Computed values

Compound & Symmetry & Theory & Result \\
\hline
Tl2AgPu3O12 & C2/m & r²SCAN shifted to the HSE06 gap & theoretical optical absorption onset relative to Eg 0.39 eV; threshold energy for direct absorption of 10 per micrometer 2.70 eV; direct absorption coefficient at 589 nm 0.34 per μm; η_max of an ideal 0.5 μm thick solar cell (direct transitions only) 14.8 % \\
ZnPd3 & No. 139 & r2SCAN meta-GGA & Pd 4d orbital occupancy per atom 9.4; occupied Pd 4d band centre relative to EF -2.60 eV; Zn 3d orbital occupancy per atom 10; occupied Zn 3d band centre relative to EF -6.95 eV \\
Al2NiS4 & No. 166 & HSE06 hybrid DFT & theoretical electronic band gap 2.17 eV \\
HfRhPdZn & F-43m & r2SCAN meta-GGA & dip position in the reflection spectrum 550 nm; reflectivity at the dip 33 % \\
PtPdMgSc & No. 99 & r2SCAN meta-GGA & real part of the dielectric function at 633 nm -6.7; imaginary part of the dielectric constant at a wavelength of 633 nm 12 \\
Ti4W & P21/m & r2SCAN meta-GGA & EFG Vzz (W) 18.2 ×10²¹ V/m²; EFG asymmetry (W) 0.55 \\
Hf5P2Te4 & No. 166 & r²SCAN+rVV10 & real part of the dielectric function at 633 nm 2.2; imaginary part of the dielectric constant at a wavelength of 633 nm 16 \\
FeZrSc3 & No. 62 & r2SCAN meta-GGA & ρλ figure of merit along the worst transport axis 63.1 ×10⁻¹⁶ Ω m² \\
Ag3Zn3Al2 & C2/m & r2SCAN meta-GGA & theoretical electronic band gap 0.00 eV \\
SnNpBa2S6 & No. 14 & r²SCAN+rVV10 & EFG Vzz (Ba) -4.32 ×10²¹ V/m²; EFG asymmetry (Ba) 0.85; Ba quadrupolar coupling magnitude 24.6 MHz; highest pure quadrupole resonance frequency of barium 13.7 MHz; EFG Vzz (Sn) 1.05 ×10²¹ V/m²; EFG asymmetry (Sn) 0.96 \\
GaCo6Mn5 & No. 65 & r2SCAN meta-GGA & E_f -0.15 eV/atom \\
Pt2CaBa3 & No. 12 & r²SCAN+rVV10 & bare plasma frequency ωpl 2.01 eV; root-mean-square Fermi velocity 3.87 ×10⁵ m/s; ρ0 × λ 49.6 ×10⁻¹⁶ Ω m²; plasma frequency along the direction where it is lowest 1.79 eV; plasma frequency along the direction where it is highest 2.14 eV; product of resistivity and electron mean free path along the most favourable axis 44.3 ×10⁻¹⁶ Ω m² \\
MgYB4 & No. 55 & r2SCAN meta-GGA & E_f -0.47 eV/atom \\
Cs2Li2ZnF6 & R-3m & r²SCAN + spin-orbit coupling & valence-band spin-splitting energy 0.00 meV; k-linear spin-splitting coefficient of the valence band 0.00 eV Å; conduction-band spin splitting 0.00 meV; conduction-band spin-splitting coefficient α 0.00 eV Å \\
Sn2Ta2ZrHf & No. 107 & r2SCAN meta-GGA & mean atoms-in-molecules (AIM) charge on Hf 1.30 e; mean atoms-in-molecules (AIM) charge on Zr 1.32 e; mean atoms-in-molecules (AIM) charge on Ta 0.19 e; mean atoms-in-molecules (AIM) charge on Sn -1.50 e \\
RhNiVNb & No. 47 & r2SCAN meta-GGA & distance between the nearest niobium and nickel atoms 2.69 angstrom; distance between the nearest vanadium and rhodium atoms 2.69 angstrom \\